Calculated properties

In experiments on unstrained YAlO3 (Pnma), the static permittivity is 16 (300 K, at 10 GHz).
Task: estimate the r2SCAN+D3(BJ) result for YAlO3 perovskite (ε_[100] = +2.4%, uniaxial).
Answer: static dielectric constant 16

Task: estimate the MACE-MPA-0 (machine-learned potential) result for FePtNi2N [P4/mmm] (remark: not the ground state).
Answer: bulk modulus 189 GPa

Q: What does AM05 give for Ba3OTe2 [P-3m1, no. 164]?
A: The computed E_g is 1.2 eV.

Q: What does r²SCAN give for Zr2Cu2GaAl [P-6m2] (on the lattice of Zr2Pt2GaAl)?
A: The mean nearest-neighbor separation is 2.711 Å and the average nearest-neighbor distance at the 11-coordinate Cu site is 2.872 Å.

Q: What does PET-OMAD-S (machine-learned potential) give for ordered In0.375Ga0.625Sb [R3m, no. 160]?
A: The G_H is 22.77 GPa, the Hill Young's modulus E_H is 58.12 GPa, the elastic constant C11 is 77.41 GPa, the elastic constant C12 is 27.07 GPa, the elastic constant C13 is 23.36 GPa and the elastic constant C33 is 87.08 GPa.

Task: estimate the r2SCAN+D4 result for SrMg4O5 [C2/m, no. 12].
Answer: computed E_g 4.2 eV

Q: What does GGA-PBEsol give for YScTi [I4mm, no. 107]?
A: The computed E_g is 0.0 eV.

Q: What does r²SCAN give for Na2ZnSnSTe3 [Cm, no. 8]?
A: The computed E_g is 0.4 eV.

Q: What does HSE give for VPtAl2 [P4/mmm, no. 123]?
A: The computed E_g is 0.0 eV.

Q: What does GGA-PBEsol give for AgYAl [P6_3/mmc, no. 194]?
A: The ΔH_f is -0.4 eV/atom.

Task: estimate the HSE12s result for VHf2NbC4 [Cmmm, no. 65].
Answer: DOS near E_F (about ±0.2 eV) 0.314 states/eV per atom

Q: What does MACE-MPA-0 (machine-learned potential) give for Sc2MnNi2Sn [P-3m1, no. 164]?
A: The elastic constant C44 is 37.63 GPa, the ν_VRH is 0.309, the polycrystalline P-wave velocity is 4.430 km/s, the transverse wave speed c_T in a polycrystalline solid is 2.329 km/s and the Debye temperature derived from elastic moduli is 305.8 K.